First-principles data

[r²SCAN+D4] orthorhombic Ho1 Te3 (Cmcm, No. 63): modulus of rigidity = 24 GPa, Young's modulus (Y) = 61 GPa
[r²SCAN+rVV10] BiInTe (Pnma): modulus of rigidity = 11 GPa, Young's modulus (Y) = 27 GPa
[r2SCAN] tetragonal Ba3 O7 Ru1 (P4/mbm, No. 127): modulus of rigidity = 33 GPa, Young's modulus (Y) = 87 GPa
[r²SCAN+D4] orthorhombic As1 O4 P1 (Pnma, No. 62): modulus of rigidity = 26 GPa, Young's modulus (Y) = 64 GPa
[r²SCAN+rVV10] trigonal Nb6 Te8 Tl1 (P-3, No. 147): modulus of rigidity = 46 GPa, Young's modulus (Y) = 114 GPa
[r2SCAN] orthorhombic Ca4 Rh1 Zn3 (Pmm2, No. 25): modulus of rigidity = 18 GPa, Young's modulus (Y) = 48 GPa
[r2SCAN] B20 CoSi (P213, No. 198): modulus of rigidity = 133 GPa, Young's modulus (Y) = 337 GPa
[r2SCAN] hexagonal Al1 Fe3 Si2 (P6/mmm, No. 191): modulus of rigidity = 99 GPa, Young's modulus (Y) = 242 GPa
[r2SCAN] hexagonal Er3 In3 Rh2 (P-62m, No. 189): modulus of rigidity = 39 GPa, Young's modulus (Y) = 102 GPa
[r2SCAN] orthorhombic K2 Pd3 S4 (Fddd, No. 70): modulus of rigidity = 10 GPa, Young's modulus (Y) = 28 GPa
[r2SCAN] trigonal P2 Te1 Y3 (P-3m1, No. 164): modulus of rigidity = 55 GPa, Young's modulus (Y) = 135 GPa
[r²SCAN+U] monoclinic O5 Sb1 V1 (C2/c, No. 15): modulus of rigidity = 41 GPa, Young's modulus (Y) = 99 GPa
[r2SCAN] monoclinic As2 Pt1 Sr2 (C2/m, No. 12): modulus of rigidity = 31 GPa, Young's modulus (Y) = 80 GPa
[r²SCAN+rVV10] BaGdAgTe3 (Cmcm): modulus of rigidity = 20 GPa, Young's modulus (Y) = 51 GPa
[r2SCAN] Ni3Si (Pm-3m): modulus of rigidity = 119 GPa, Young's modulus (Y) = 307 GPa; vs expt.: Young's modulus = 139.3 GPa
[r2SCAN] trigonal Ca1 Mg1 P2 Pt2 (P-3m1, No. 164): modulus of rigidity = 22 GPa, Young's modulus (Y) = 61 GPa
[r2SCAN] tetragonal N1 Ti2 (P4/nmm, No. 129): modulus of rigidity = 118 GPa, Young's modulus (Y) = 296 GPa
[r2SCAN] orthorhombic Ir1 Ti1 (Cmmm, No. 65): modulus of rigidity = 81 GPa, Young's modulus (Y) = 220 GPa
[r2SCAN] Hf8C3N4 (C2/m): modulus of rigidity = 174 GPa, Young's modulus (Y) = 421 GPa
[r²SCAN+rVV10] monoclinic F4 Na2 Pd1 (P21/c, No. 14): modulus of rigidity = 18 GPa, Young's modulus (Y) = 48 GPa
[r2SCAN] monoclinic Mo3 O10 Rb2 (C2/c, No. 15): modulus of rigidity = 10 GPa, Young's modulus (Y) = 25 GPa
[r2SCAN] tetragonal Al8 Co1 Hf2 (P4/mmm, No. 123): modulus of rigidity = 81 GPa, Young's modulus (Y) = 199 GPa
[r²SCAN+U] rhombohedral Cu1 Fe1 O3 (R-3, No. 148): modulus of rigidity = 92 GPa, Young's modulus (Y) = 241 GPa
[r²SCAN+rVV10] tetragonal Mn1 Se1 Te4 Zn4 (I-4, No. 82): modulus of rigidity = 22 GPa, Young's modulus (Y) = 58 GPa